Simulation summary

crystal; system; theory; remark; result
Si-terminated TiSi(210) (lattice constants b < c < a) with adsorbed SiH₂Cl₂; -; RPBE//rev-vdW-DF2; the same calculation in rev-vdW-DF2 missed its lab check; "chemisorption or physisorption energy (negative if bound) -0.38 eV; formation energy relative to HCl(g), SiH₄(g) and H₂(g) -1.80 eV"
CH3F adsorbed on fluorinated α-Al2O3(0001), with 15.3 bridging F per nm²; coverage 0.73 per nm², intact; ωB97M-V//r2SCAN+rVV10; not checked against measurements; E_slab+ads − E_slab − E_ads,free -0.20 eV
NO adsorbed on bare rutile TiO2(110); coverage 0.87 per nm², intact; rev-vdW-DF2//r2SCAN+rVV10; "not checked against measurements; depends on the slab's thickness"; E_slab+ads − E_slab − E_ads,free -0.49 eV
CO₂ on Mo(110); -; r2SCAN+rVV10//rev-vdW-DF2; the same calculation in rev-vdW-DF2 missed its lab check; "chemisorption or physisorption energy (negative if bound) -1.77 eV; formation energy relative to H₂O(g), CH₄(g) and H₂(g) 0.55 eV"
SnCl₄ adsorbed on the α-cristobalite SiO₂ (101) surface (4.9 single silanols nm⁻²); coverage 0.61 × 10¹⁴ cm⁻², molecular state; r2SCAN+rVV10; this method missed its lab check; E_slab+ads − E_slab − E_ads,free -0.65 eV
C₂H₂ on W(110); -; optB88-vdW//rev-vdW-DF2; the same calculation in rev-vdW-DF2 missed its lab check; "chemisorption or physisorption energy (negative if bound) -4.32 eV; formation energy relative to CH₄(g) and H₂(g) 0.11 eV"
N₂ on Ir(211); -; r2SCAN+rVV10//rev-vdW-DF2; the same calculation in rev-vdW-DF2 missed its lab check; "chemisorption or physisorption energy (negative if bound) -1.13 eV; formation energy relative to NH₃(g) and H₂(g) 0.86 eV"
WCl₅ on an otherwise clean Ru(0001) surface; coverage 0.99 × 10¹⁴ cm⁻², molecular state; r2SCAN+rVV10; "this method missed its lab check; at best metastable, as a reacted form is lower in r2SCAN+rVV10"; E_slab+ads − E_slab − E_ads,free -5.34 eV
acetylacetone (enol) adsorbed on Si0.5Ge0.5(100), with OH on each dimer's Si and H on its Ge, on alternate sides of the row; coverage 0.82 × 10¹⁴ cm⁻², molecular state; rev-vdW-DF2//r2SCAN+rVV10; "not checked against measurements; one random arrangement of the alloy; at best metastable, as a reacted form is lower in r2SCAN+rVV10"; E_slab+ads − E_slab − E_ads,free -0.84 eV
Mo(NtBu)2(NMe2)2 adsorbed on amorphous HfO2 with 6.7 OH per nm²; coverage 0.42 per nm², intact; HSE06-D3//r2SCAN+rVV10; "not checked against measurements; one small patch, and a learned potential made the glass; at best metastable, as a reacted form is lower in r2SCAN+rVV10"; E_slab+ads − E_slab − E_ads,free -1.82 eV
atomic Cl adsorbed on Al-terminated θ-CuAl2(001) precovered with 8.2 Cl per nm²; cell cross-section 1.46 nm^2; rev-vdW-DF2; "this method missed its lab check on clean surfaces; the surface itself rearranges"; "chemisorption or physisorption energy (negative if bound) -3.32 eV; change in adsorbate binding energy from the clean surface (positive = weakened, negative = strengthened) 0.58 eV"
CO₂ on Al/Ni-terminated NiAl(110) with 4.3 preadsorbed CO per nm²; cell cross-section 0.94 nm^2; RPBE//rev-vdW-DF2; the same calculation in rev-vdW-DF2 missed its lab check on clean surfaces; "chemisorption or physisorption energy (negative if bound) 0.23 eV; change in adsorbate binding energy from the clean surface (positive = weakened, negative = strengthened) 0.04 eV"
CH3COOH adsorbed on clean RuO₂(110); coverage 0.85 × 10¹⁴ cm⁻², molecular state; r2SCAN+rVV10; "this method missed its lab check; the slab's magnetism is unchecked; the slab's magnetism is probably much exaggerated; at best metastable, as a reacted form is lower in r2SCAN+rVV10"; E_slab+ads − E_slab − E_ads,free -1.83 eV
BCl₃ adsorbed on F-terminated Si(100)-(2×1) with one F per dimer atom; coverage 0.85 × 10¹⁴ cm⁻², molecular state; HSE06-D3//r2SCAN+rVV10; "not checked against measurements; at best metastable, as a reacted form is lower in r2SCAN+rVV10"; E_slab+ads − E_slab − E_ads,free -0.29 eV
Si(OEt)4 adsorbed on amorphous Si3N4 with 4.3 NH2 and 4.3 NH per nm²; coverage 0.86 × 10¹⁴ cm⁻², molecular state; HSE06-D3//r2SCAN+rVV10; "not checked against measurements; one small patch, and a learned potential made the glass; the surface is metastable, as it has a lower form"; E_slab+ads − E_slab − E_ads,free -1.05 eV
H₂S on the fluorinated (111) surface of bixbyite Y₂O₃ carrying 3.1 bridging F atoms per nm²; coverage 0.52 × 10¹⁴ cm⁻², molecular state; HSE06-D3//r2SCAN+rVV10; "not checked against measurements; at best metastable, as a reacted form is lower in r2SCAN+rVV10"; E_slab+ads − E_slab − E_ads,free -0.80 eV
Al(EtCp) adsorbed on Al/Ir-terminated IrAl(110); -; r2SCAN+rVV10//rev-vdW-DF2; the same calculation in rev-vdW-DF2 missed its lab check; "chemisorption or physisorption energy (negative if bound) -4.15 eV; ΔEf (vs. Al(s), CH₄(g), H₂(g)) 4.90 eV"
tricarbonyl(2,3-dimethylbutadiene)ruthenium adsorbed on diamond(100)-(2×1), with one H on each dimer atom; coverage 0.99 × 10¹⁴ cm⁻², molecular state; ωB97M-V//r2SCAN+rVV10; not checked against measurements; E_slab+ads − E_slab − E_ads,free -0.65 eV
N₂H₄ adsorbed on a bare amorphous InGaZnO₄ slab; coverage 0.86 × 10¹⁴ cm⁻², molecular state; HSE06-D3//r2SCAN+rVV10; "not checked against measurements; one small patch, and a learned potential made the glass"; E_slab+ads − E_slab − E_ads,free -2.07 eV
H₂O on the (111) surface of rhodium precovered with 9.9 CO species per nm²; cell cross-section 1.01 nm^2; r2SCAN+rVV10//rev-vdW-DF2; "the same calculation in rev-vdW-DF2 missed its lab check on clean surfaces; the slab's lower magnetic state isn't used"; "chemisorption or physisorption energy (negative if bound) -1.02 eV; change in adsorbate binding energy from the clean surface (positive = weakened, negative = strengthened) -0.38 eV"
aniline adsorbed on bare RuAl(110); coverage 1.00 × 10¹⁴ cm⁻², molecular state; vdW-DF2; the same calculation in r2SCAN+rVV10 missed its lab check; E_slab+ads − E_slab − E_ads,free -0.95 eV
pyridine adsorbed on bare Ge(100), with buckled dimers (p(2×2)); coverage 0.78 × 10¹⁴ cm⁻², molecular state; RPA+rSE@PBEsol//r2SCAN+rVV10; this method missed its lab check; E_slab+ads − E_slab − E_ads,free -1.47 eV
pyrrole adsorbed on a free monolayer of MoS2; coverage 0.72 × 10¹⁴ cm⁻², molecular state; r2SCAN+rVV10; not checked against measurements; E_slab+ads − E_slab − E_ads,free -0.49 eV
MeOH adsorbed on a free monolayer of WS2; coverage 0.72 × 10¹⁴ cm⁻², molecular state; RPBE-D3//r2SCAN+rVV10; not checked against measurements; E_slab+ads − E_slab − E_ads,free -0.22 eV
hydroxylated wurtzite ZnO(101̄0) with 3.0 terminal OH, 3.0 bridging OH and 3.0 H₂O per nm², with RuO₄ adsorbed; coverage 0.75 × 10¹⁴ cm⁻², molecular state; r2SCAN+rVV10; not checked against measurements; E_slab+ads − E_slab − E_ads,free -0.63 eV
OH adsorbed on AlN(0001), with NH2 on three in four of the top Al atoms and NH3 on the rest; coverage 1.00 per nm², intact; r2SCAN+rVV10; "not checked against measurements; the slab has an unscreened polarization field"; E_slab+ads − E_slab − E_ads,free -0.77 eV
SiBr₄ adsorbed on hydroxylated m-ZrO₂(1̄11), 4.5 bridging OH nm⁻²; coverage 0.75 × 10¹⁴ cm⁻², molecular state; RPBE-D3//r2SCAN+rVV10; "not checked against measurements; partly dissociated, with a bond stretched by over 18%; a bond of the surface opens"; E_slab+ads − E_slab − E_ads,free -1.65 eV